| Compound | Space group | Theory | Remark | Energy of formation [eV/atom] |
|---|---|---|---|---|
| Lu$_2$PBi | R$\bar{3}$m | DFT-PBEsol | - | -1.1 |
| In$_5$Ag$_4$Au$_2$Sn | Cm | SCAN | doubtful: it includes the strain energy of another functional's geometry | 0.0 |
| ScGeSbTeSe$_3$ | Pm | rev-vdW-DF2 | - | -0.7 |
| PtIrO$_4$ | P$\bar{4}$2$_1$m | DFT (LDA) | doubtful: it includes the strain energy of another functional's geometry | -1.0 |
| Zr$_3$HfN$_4$ | Pm$\bar{3}$m | DFT-r2SCAN | - | -2.0 |
| TaInS$_2$Se$_2$ | P2$_1$/c | DFT-r2SCAN | doubtful: it includes the strain energy of another functional's geometry | -0.6 |
| Al$_2$InP$_2$As | Imm2 | DFT-PBE | doubtful: it includes the strain energy of another functional's geometry | -0.5 |
| CsK2GaCl6 | Fm-3m | PBE+D4 | doubtful: it includes the strain energy of another functional's geometry | -1.6 |
| ZnMgSi$_2$O$_6$ | C2/c | PBE+D3(BJ) | doubtful: it includes the strain energy of another functional's geometry | -2.5 |
| PtIrSi$_2$ | Pmn2$_1$ | PET-MAD-S 1.6 (machine-learned potential) | - | -0.8 |
| Ba$_6$SiGeO$_{10}$ | I$\bar{4}$2m | DFT (LDA) | doubtful: it includes the strain energy of another functional's geometry | -3.0 |
| Sc$_2$Lu$_2$As$_3$P | I4/mmm | DFT-PBE | - | -1.4 |